First-principles data

Pd8Au2Te (Immm) / r²SCAN / permittivity at 633 nm (ε1): -7.8 / permittivity at 633 nm (ε2): 17
Sc3Pt4Al (P4/mmm) / r²SCAN / permittivity at 633 nm (ε1): -6.2 / permittivity at 633 nm (ε2): 9.0
BaPd5As2 (Immm) / r²SCAN / permittivity at 633 nm (ε1): 2.5 / permittivity at 633 nm (ε2): 13
Ho2Te5 (Cmcm) / r²SCAN+rVV10 / permittivity at 633 nm (ε1): 0.02 / permittivity at 633 nm (ε2): 3.3